Computed values

Within DFT (r2SCAN), Heusler InCu2Sc (Fm-3m) is found to have a mass density of 7.40 g/cm3, a formation energy ΔE_cp relative to the most competing phases of 9 meV atom⁻¹, a cohesion energy of 3.91 eV/atom and a density of states at the Fermi energy of 0.36 per eV per atom.
Within r²SCAN+U, Ni2CoP2O8 (P21/c) is found to have a mass density of 4.33 g/cm3 and a formation energy ΔE_cp relative to the most competing phases of 2 meV atom⁻¹.
TiGd2O5 (Pnma) was studied in DFT (r2SCAN), where its mass density equals 6.60 g/cm3, its formation energy ΔE_cp relative to the most competing phases equals -33 meV atom⁻¹ and its cohesion energy equals 7.03 eV/atom.
Sn12Pt4Rb (Im-3) was studied in DFT (r2SCAN), where its mass density equals 8.82 g/cm3, its formation energy ΔE_cp relative to the most competing phases equals 28 meV atom⁻¹, its cohesion energy equals 4.02 eV/atom and its density of states at the Fermi energy equals 0.41 per eV per atom.
SnTi2CaO6 (Amm2) was studied in r²SCAN+rVV10, where its mass density equals 4.62 g/cm3, its formation energy ΔE_cp relative to the most competing phases equals 39 meV atom⁻¹ and its cohesion energy equals 6.29 eV/atom.
Sc5TeS5 (C2/m) was studied in DFT (r2SCAN), where its mass density equals 3.74 g/cm3, its formation energy ΔE_cp relative to the most competing phases equals 135 meV atom⁻¹, its cohesion energy equals 5.31 eV/atom and its density of states at the Fermi energy equals 0.46 per eV per atom.
GaHf4C2N (P63/mmc) (without spin polarization) was studied in DFT (r2SCAN), where its mass density equals 12.15 g/cm3 and its density of states at the Fermi energy equals 0.317 per eV per atom.
Within DFT (r2SCAN), GaFe (P4/mmm) is found to have a mass density of 7.99 g/cm3, a formation energy ΔE_cp relative to the most competing phases of 89 meV atom⁻¹, a cohesion energy of 3.78 eV/atom and a density of states at the Fermi energy of 0.37 per eV per atom.
Al4GaAgS8 (P-42m) was studied in DFT (r2SCAN), where its mass density equals 2.96 g/cm3, its formation energy ΔE_cp relative to the most competing phases equals 16 meV atom⁻¹ and its cohesion energy equals 4.18 eV/atom.
VZrF6 (Fm-3m) was studied in DFT (r2SCAN), where its mass density equals 3.16 g/cm3, its formation energy ΔE_cp relative to the most competing phases equals 0 meV atom⁻¹ and its cohesion energy equals 5.62 eV/atom.
Bi4Rb2Se7 (P21/m) was studied in r²SCAN+rVV10, where its mass density equals 6.26 g/cm3, its formation energy ΔE_cp relative to the most competing phases equals 3 meV atom⁻¹ and its cohesion energy equals 3.11 eV/atom.
Within optB86b-vdW, Tl2CuP (R3m) is found to have a mass density of 8.58 g/cm3 and a density of states at the Fermi energy of 0.26 per eV per atom.
Within DFT (r2SCAN), Sn2La2O7 (P21/c) is found to have a mass density of 6.26 g/cm3, a formation energy ΔE_cp relative to the most competing phases of 196 meV atom⁻¹ and a cohesion energy of 5.73 eV/atom.
Within DFT (r2SCAN), Mn2ScB4 (Immm) is found to have a mass density of 5.11 g/cm3, a formation energy ΔE_cp relative to the most competing phases of 62 meV atom⁻¹, a cohesion energy of 5.61 eV/atom and a density of states at the Fermi energy of 0.28 per eV per atom.
V2U2O11 (P21/c) was studied in DFT (r2SCAN), where its mass density equals 5.18 g/cm3, its formation energy ΔE_cp relative to the most competing phases equals 12 meV atom⁻¹ and its cohesion energy equals 6.33 eV/atom. In experiments on V2U2O11 (monoclinic), the density is 5.54 g/cm³ (X-ray density).
Within DFT (r2SCAN), Rh3Ca2P (P4132) is found to have a mass density of 6.99 g/cm3, a formation energy ΔE_cp relative to the most competing phases of 4 meV atom⁻¹, a cohesion energy of 4.78 eV/atom and a density of states at the Fermi energy of 0.32 per eV per atom.
ZnTi4N2 (P63/mmc) was studied in DFT (r2SCAN), where its mass density equals 5.30 g/cm3, its formation energy ΔE_cp relative to the most competing phases equals 52 meV atom⁻¹, its cohesion energy equals 5.49 eV/atom and its density of states at the Fermi energy equals 0.45 per eV per atom.
Within DFT (r2SCAN), ordered Ta0.5Nb0.5O2 (P21) is found to have a mass density of 8.00 g/cm3, a formation energy ΔE_cp relative to the most competing phases of 47 meV atom⁻¹ and a cohesion energy of 7.13 eV/atom.
Within r²SCAN+rVV10, Sn2Ni2TiSc (R3m) is found to have a mass density of 6.89 g/cm3, a formation energy ΔE_cp relative to the most competing phases of 12 meV atom⁻¹, a cohesion energy of 4.94 eV/atom and a density of states at the Fermi energy of 0.55 per eV per atom.
Within DFT (r2SCAN), SnTi3O8 (P2) is found to have a mass density of 5.07 g/cm3, a formation energy ΔE_cp relative to the most competing phases of 23 meV atom⁻¹ and a cohesion energy of 6.28 eV/atom.
Within DFT (r2SCAN), Na2HfTe3 (C2/m) is found to have a mass density of 5.62 g/cm3, a formation energy ΔE_cp relative to the most competing phases of -47 meV atom⁻¹ and a cohesion energy of 3.66 eV/atom.
Within DFT (r2SCAN), InZr4N (P2/m) is found to have a mass density of 6.98 g/cm3, a formation energy ΔE_cp relative to the most competing phases of 89 meV atom⁻¹, a cohesion energy of 5.79 eV/atom and a density of states at the Fermi energy of 0.56 per eV per atom.
Ti2Sc3N4 (C2/m) was studied in DFT (r2SCAN), where its mass density equals 4.45 g/cm3, its formation energy ΔE_cp relative to the most competing phases equals 40 meV atom⁻¹, its cohesion energy equals 6.40 eV/atom and its density of states at the Fermi energy equals 0.33 per eV per atom.
Bi2La3Se (P-3m1) was studied in r²SCAN+rVV10, where its mass density equals 7.55 g/cm3, its formation energy ΔE_cp relative to the most competing phases equals 16 meV atom⁻¹, its cohesion energy equals 5.03 eV/atom and its density of states at the Fermi energy equals 0.36 per eV per atom.